AcDy2Te6Tl3 (C2/m, no. 12) by r2SCAN+rVV10 -> volume 35.8 Å³/atom